1. ScZrZnAl (P4mm): r2SCAN ΔHf -0.42 eV per atom
2. Sc3ON2 (Immm, No. 71): r2SCAN mean atoms-in-molecules (AIM) basin volume for Sc 8.9 Å³, mean atoms-in-molecules (AIM) basin volume for O 12.6 Å³, mean atoms-in-molecules (AIM) basin volume for N 14.0 Å³
3. C12H14AgN3O3S (Pc, No. 7): r²SCAN+rVV10 effective mass of electrons in the layer plane 2.8 m0, n-type DOS effective mass 5.9 m0, Nc at 300 K 3.6e+20 cm^-3, E_CB2 − E_CB1 0.07 eV, valence-band hole effective mass 4.8 m0, intralayer hole effective mass 3.2 m0
4. Zn3Pd4Ca2 (Cmce, No. 64): r2SCAN resistivity–mean free path product along the worst axis 23.5 ×10⁻¹⁶ Ω m²
5. RuAgF7 (P2_1/c, No. 14): r2SCAN calculated slope of Eg versus the natural logarithm of volume 0.15 eV, calculated aV (lowest direct gap) 0.15 eV, d ln M/d ln V -0.01
6. GaMg2Ge (P2_1/m, No. 11): r2SCAN Ga–Ge nearest-neighbor distance 2.54 Å, Mg–Ga nearest-neighbor distance 2.69 Å, Mg–Ge nearest-neighbor distance 2.72 Å
7. LiTaS3 (C2/m): r2SCAN cohesive energy per atom with spin-orbit coupling (SOC) 4.79 eV per atom
8. Bi2GdO4Cl (P4/mmm, No. 123): r2SCAN incompressibility 76 GPa
9. NbTe3 (Cmcm, No. 63): r²SCAN+rVV10 average Bader charge of Nb 1.29 e, average Bader charge of Te -0.43 e
10. YMgInS4 (Imma): r2SCAN energy above the hull (EAH) 28 meV atom⁻¹, cohesive energy of the solid 4.46 eV per atom, calculated density 3.61 g/cm³
11. YScUO6 (P-31c): r²SCAN+SOC energy separation of the spin-split valence bands 0.00 meV, valence-band spin-splitting constant 0.00 eV Å, CB spin splitting 0.00 meV, linear spin-splitting coefficient of the conduction band 0.00 eV Å
12. Mn2VO7P (Cm, No. 8): r²SCAN+U effective mass of electrons 4.70 m0